PBEsol run on Zr2PtIr3Si4 (space group P-4m2) finished: elastic stiffness c33 = 287.1 GPa, elastic stiffness c44 = 73.53 GPa, Voigt-Reuss-Hill Poisson ratio ν_VRH = 0.370, speed of sound (longitudinal, polycrystalline) = 5.178 km s⁻¹, shear sound speed (polycrystalline) = 2.351 km s⁻¹, Debye temperature (elastic) = 315.8 K